Calculated properties

m-HfO$_{2}$(001) surface hydroxylated with 7.6 bridge-bonded OH per nm², reaction O-H* + HfCl4 → O-HfCl3* + HCl (first ligand exchange), 1.06 nm² cell by ωB97M-V//r²SCAN+rVV10 (remark: not checked against measurements) -> E$_{ads}$ before reaction (negative = bound) -3.09 eV, overall reaction energy, from separated reactants to separated products -1.73 eV, energy of the separated products relative to the separated reactants, at the best site found -2.31 eV, energy of reaction from isolated reactants to adsorbed products, before any product desorbs -2.19 eV, energy cost of desorbing the gaseous product from the surface 0.46 eV
H-covered Si(110) surface, apart from the reacting sites, reaction H2O(g) → OH* + H* (dissociative adsorption) at two bonded surface atoms (bare Si and bare Si), 1.25 nm² cell by r²SCAN+rVV10 (remark: not checked against measurements) -> E$_{ads}$ before reaction (negative = bound) -0.96 eV, reaction energy relative to the separated reactants -2.91 eV
(101)-oriented α-cristobalite SiO$_{2}$ with 4.9 single surface silanol groups per square nanometer, etch step (*O)SiF3 + HCl(g) → *OH + SiClF3(g) (HCl breaking the last Si-O back bond), 1.63 nm² cell by HSE06-D3(BJ)//r²SCAN+rVV10 with a ωB97M-V cluster correction (remark: not checked against measurements) -> adsorption energy E$_{ads}$ before reaction (negative = exothermic) -0.41 eV, energy of the separated products relative to the separated reactants 0.57 eV, ΔE$_{rxn}$ from isolated reactants to adsorbed products (before desorption) 0.23 eV, energy required to desorb the volatile reaction product 0.35 eV
adsorbate-free Si(001)-(2×1), reaction Si2H6(g) → Si2H5* + H* (dissociative adsorption) at neighbouring atoms of two dimers in one row (bare Ge and bare Ge), 2.36 nm² cell by rev-vdW-DF2//r²SCAN+rVV10 (remark: not checked against measurements) -> E$_{ads}$ before reaction (negative = bound) -0.58 eV
β-Si3N4(0001) with 6.0 NH2 and 6.0 NH per nm², reaction N-H* + SiH4 → N-SiH3* + H2 (first ligand exchange), 1.50 nm² cell by ωB97M-V//r²SCAN+rVV10 with a CCSD(T) cluster correction (remark: not checked against measurements) -> E$_{ads}$ before reaction (negative = bound) -0.26 eV, overall reaction energy, from separated reactants to separated products -0.60 eV, energy of reaction from isolated reactants to adsorbed products, before any product desorbs -0.67 eV, energy cost of desorbing the gaseous product from the surface 0.07 eV
clean (2×4)-reconstructed (001) surface of InP with mixed dimers, reaction Al(CH3)3(g) → Al(CH3)2* + CH3* (dissociative adsorption; Al(CH3)2 goes to the P atom and CH3 to the In atom) at the two atoms of one dimer (bare In and bare P), 2.77 nm² cell by ωB97M-V//r²SCAN+rVV10 (remark: not checked against measurements) -> E$_{ads}$ before reaction (negative = bound) -1.15 eV, reaction energy relative to the separated reactants -1.11 eV
4H-polytype SiC(0001) covered by H, reaction CH3(g) + H* → CH4(g) (abstraction by a radical) at a surface Si atom, 0.98 nm² cell by r²SCAN+rVV10 (remark: not checked against measurements) -> E$_{ads}$ before reaction (negative = bound) -0.08 eV, overall reaction energy, from separated reactants to separated products -0.76 eV, energy of reaction from isolated reactants to adsorbed products, before any product desorbs -0.85 eV, energy cost of desorbing the gaseous product from the surface 0.09 eV
bare Mo(110), etch step CH3Cl(g) → CH3 (on 3 Mo) + Cl (on 3 Mo) (CH3Cl breaking its C-Cl bond), 1.12 nm² cell by r²SCAN+rVV10 (remark: not checked against measurements) -> E$_{ads}$ before reaction (negative = bound) -0.82 eV, reaction energy from the separated reactants to the product -3.60 eV
unmodified α-MoO$_{3}$(010) surface, ligand transfer O* + NbCl5 → O-NbCl4* + Cl*, which hands Cl to a top Mo atom (originally bonded to 6 O), 1.29 nm² cell by HSE06-D3(BJ)//r²SCAN+rVV10 (remark: not checked against measurements; the slab may be too thin) -> E$_{ads}$ before reaction (negative = bound) -0.89 eV, reaction energy from the separated reactants to the product 0.23 eV
H-covered Ge(110) surface, apart from the reacting sites, reaction AsCl3(g) → AsCl2* + Cl* (dissociative adsorption) at two bonded surface atoms (bare Ge and bare Ge), 1.36 nm² cell by HSE06-D3(BJ)//r²SCAN+rVV10 with a ωB97M-V cluster correction (remark: not checked against measurements) -> E$_{ads}$ before reaction (negative = bound) -0.59 eV, reaction energy relative to the separated reactants -2.28 eV
amorphous Al2O3 with 7.2 F per nm², etch step *AlF2 + HCl(g) → *AlF2-Cl + H (on 1 O) (HCl splitting its H-Cl bond), at a site with one Al that starts bonded to F at 1.65, F at 1.72, O at 1.79 and O at 1.82 Å, 1.11 nm² cell by r²SCAN+rVV10 (remark: not checked against measurements; one patch of a glass that a learned potential made; one site of one small amorphous model; the surface is metastable, as it has a lower form) -> adsorption energy E$_{ads}$ before reaction (negative = exothermic) -0.68 eV, reaction energy from separated reactants to product -0.28 eV
Ir(111), with a quarter layer of O in fcc hollows (2×2), reaction Pt(MeCp)Me3 → C9H15Pt* + H* (dissociative adsorption), 1.02 nm² cell by r²SCAN+rVV10 (remark: not checked against measurements) -> E$_{ads}$ before reaction (negative = bound) -1.45 eV, reaction energy relative to the separated reactants -0.86 eV, reaction energy for the lowest-energy site found, from separated reactants to product -1.42 eV
clean (2×4)-reconstructed (001) surface of GaP with mixed dimers, reaction Ga(CH3)3(g) → Ga(CH3)2* + CH3* (dissociative adsorption; Ga(CH3)2 goes to the P atom and CH3 to the Ga atom) at the two atoms of one dimer (bare Ga and bare P), 2.36 nm² cell by RPBE//r²SCAN+rVV10 (remark: not checked against measurements) -> E$_{ads}$ before reaction (negative = bound) -0.15 eV, reaction energy relative to the separated reactants -0.68 eV
GaN(0001), with three Cl for every four top Ga atoms, etch step *GaCl2 + HF(g) → *GaCl2-F + H (on 1 N) (HF splitting its H-F bond), 1.05 nm² cell by rev-vdW-DF2//r²SCAN+rVV10 (remark: not checked against measurements; the polar slab has an unscreened field) -> E$_{ads}$ before reaction (negative = bound) -0.28 eV